DFT results

compound	system	functional	remark	result
the reaction RhCl(CO)2* + AlH3* → AlH3Cl* + Rh(CO)2* on Al/Rh-terminated RhAl(110)	-	r2SCAN+rVV10//rev-vdW-DF2	this method puts whole depositions too far uphill	reaction energy (each species adsorbed separately) -0.92 eV
reaction Ru(tmm)* → Ru(CH2C(CH)CH2)* + H* on Ru(10-15)	tmm: trimethylenemethane	rev-vdW-DF2	this method puts whole depositions too far uphill	reaction energy (each species adsorbed separately) -0.18 eV
the reaction H2O* → OH* + H* on Si-terminated Mo5Si3(110)	-	r2SCAN+rVV10//rev-vdW-DF2	not checked against measurements	reaction energy (each species adsorbed separately) -1.14 eV
the reaction MoOI3* → MoI3* + O* on Mo(110)	-	optB88-vdW//rev-vdW-DF2	this method puts whole depositions too far uphill; a bond is so stretched that an adsorbate may be little more than its pieces	reaction energy (each species adsorbed separately) -0.42 eV
amorphous-phase TiO2	reaction Ti-O + H2O → Ti-OH + H-O of one molecule with one Ti-O bond, for one 1.82 Å Ti–O bond selected for low product energy, attacked Ti coordinated by 5 O, leaving O by 2 Ti, Ti–O–Ti angle 146°	PBE0-D3(BJ) on r2SCAN+rVV10 geometries	the same calculation in r2SCAN+rVV10 missed its lab check on reaction energies; a learned potential made the glass; other bonds change too; the search is unsure in glasses with a metal; the attacked bond doesn't fully break	reaction energy (from the free gas and the empty glass, negative if favourable) -0.76 eV
the reaction BHN(C(CH3)(NCH(CH3)2))(CH(CH3)2)* → iPr-amd* + BH* on Co(0001)	iPr-amd: N,N'-diisopropylacetamidinate	rev-vdW-DF2	not checked against measurements	reaction energy (each species adsorbed separately) 0.69 eV
AlH(CH3)I(ads) → AlH(CH3)(ads) + I(ads) on Al-terminated Al3Ti(110)	-	optB88-vdW//rev-vdW-DF2	this method puts whole depositions too far uphill	reaction energy (each species adsorbed separately) 0.08 eV
CH2NC(ads) → CH2(ads) + CN(ads) on ε-TaN(10-11) (N termination)	-	r2SCAN+rVV10//rev-vdW-DF2	not checked against measurements	reaction energy (each species adsorbed separately) -0.98 eV